Simulation summary

According to transition-state theory on r2SCAN+rVV10, HfCl4 adsorbed on a full inhibitor layer of dichlorodimethylsilane (bound by SiMe2Cl2 + H* → SiC2H6Cl* + HCl; 3.3 per nm²) on amorphous HfO2 with 6.7 OH per nm² (1.19 nm² cell) (remark: not checked against measurements; one patch of a glass that a learned potential made; with estimated vibrations) has a Arrhenius activation energy of molecular desorption (250 °C) of 0.67 eV, a log10 of the prefactor of molecular desorption in s⁻¹ (250 °C) of 18.2, a log10 of the rate constant of molecular desorption in s⁻¹ (150 °C) of 10.2, a log10 of the rate constant of molecular desorption in s⁻¹ (250 °C) of 11.8 and a log10 of the rate constant of molecular desorption in s⁻¹ (350 °C) of 12.8.